Calculations on Fe2W5MoS8 [P1] with GGA-PBEsol yield a density of states within about 0.4 eV of the Fermi level of 0.494 states/eV per atom, a spin polarisation near the Fermi level of -16.83 %, a largest spin moment on one atom of 2.778 μB and an energy of mixing from Mo3FeS4 and W3FeS4 in the P-1 structure of -3.364 meV/atom.
With HSE06, we obtain for the (11-20) surface of Zn2Cd3SeTe4 [R3m] (6.6 Å thick) a surface energy of 0.26 J/m2.
With HSE06, we obtain for Cu incorporated on the Pd sublattice (next to 7 Ga, 1 Hf and 6 Pd) in Ga2Pd3Hf [P-3m1] (1/18 substitution) a density of states within about 0.4 eV of the Fermi level of 0.350 states/eV per atom.
With TM, we obtain for Cr incorporated on the Fe sublattice in FePdCl4 [I-4] (1/4 substitution) a net spin moment of the cell of 15.91 μB and a largest spin moment on one atom of 3.473 μB.
With WC, we obtain for the (10-10) surface of GaCo3Ti2 [P-3m1] (10.6 Å thick) a net moment of 0.19 μB/atom.
Calculations on NbZr4C4 [I4/m] with GGA-PBEsol yield a density of states within about 0.2 eV of the Fermi level of 0.464 states/eV per atom, a shear modulus (Hill average) of 134.5 GPa, a Young's modulus (Hill average) of 330.9 GPa, an elastic constant C11 of 407.4 GPa, an elastic constant C12 of 86.68 GPa and an elastic constant C13 of 111.8 GPa.
With GGA-PBEsol, we obtain for ScNi2Sb [P63/mmc] a lowest optical phonon at the zone centre (negative if imaginary) of 87.84 cm⁻¹.
With SG4, we obtain for the (11-20) surface of SnPb2S2Te [P-3m1] (4.3 Å thick) a surface energy of 0.21 J/m2.
With r²SCAN, we obtain for Au incorporated on the Hg sublattice (site 1 of 3) in Hg5BeTe6 [Cm] (1/15 substitution) a lattice constant a of 7.794 Å, a lattice constant b of 13.58 Å, a lattice constant c of 7.819 Å, a mean distance from the doped site to its 4 nearest neighbours of 2.719 Å and a change in volume per atom of -1.034 %.
Experiment gives undoped SnCa2O4 (Pbam) a band gap of 5.05 eV. Calculations on Sc incorporated on the Sn sublattice in SnCa2O4 [Pbam] (1/4 substitution) with HSE06 yield a computed widest gap near the Fermi level of 3.849 eV, a computed gap between filled and empty levels of 0.644 eV, a net spin moment of the cell of 1 μB and a largest spin moment on one atom of 0.350 μB.
Calculations on Zn2Ca2Sr [I4/mmm] with r2SCAN+SOC (remark: doubtful: it includes the strain energy of another functional's geometry) yield an energy of formation of -0.10 eV/atom.
With r²SCAN, we obtain for the (100) surface of PtRh2V [Ama2] (6.5 Å thick) a computed band gap of 0.00 eV.